DFT results

Task: estimate the DD-PBE0 on HSE06 geometries result for a Ru_Ge center in α-germanium (at the measured lattice, charge -1, spin 1/2, about C3v symmetry, nucleus: Ge with 4 Ge at 2.44 to 2.45 Å, 10.16 Å from the atom with the most spin, mean of 3 alike) (remark: sensitive to the k-mesh; the isotropic part lacks core polarization).
Answer: isotropic ⁷³Ge hyperfine constant -10.2 MHz and anisotropic ⁷³Ge hyperfine coupling constant b (A∥ = a + 2b) -0.28 MHz

Task: estimate the r2SCAN on HSE06 geometries result for a Mg_Ge center in alpha-quartz germanium dioxide [No. 152] (charge +1, spin 3/2, about C2 symmetry, nucleus: Ge with 4 O at 1.73 to 1.75 Å, 4.03 Å from the atom with the most spin, mean of 2 alike) (remark: a lower, rearranged state exists; the ground state is unsure; the isotropic part lacks core polarization).
Answer: isotropic ⁷³Ge hyperfine constant 4.95 MHz and anisotropic ⁷³Ge hyperfine coupling constant b (A∥ = a + 2b) -0.03 MHz

Q: What does HSE06 give for a W_Si center in zinc-blende Si0.5Ge0.5 [No. 216] (an ordered alloy, charge 0, spin 1, about Td symmetry, nucleus: Ge with 3 Si at 2.40 Å and 1 W at 2.49 Å, 2.49 Å from the atom with the most spin, mean of 4 alike) (remark: the isotropic part lacks core polarization)?
A: The isotropic ⁷³Ge hyperfine constant is 16.0 MHz and the anisotropic ⁷³Ge hyperfine coupling constant b (A∥ = a + 2b) is 0.87 MHz.